Calculated properties

At the r2SCAN level, an O_Se-N_Se pair in 2H-WSe2 (space group P63/mmc) (2H structure, lattice parameters fixed at measured values, net charge -1) (remark: such values missed their lab check, which had only other elements) shows an average change in tungsten 4f binding energy from its perfect-crystal value for 3 atoms 1.7 Å from the defect center (initial-state approximation) of -0.14 eV and an average change in selenium 3d binding energy from its perfect-crystal value for 12 atoms 3.6 Å from the defect center (initial-state approximation) of -0.41 eV.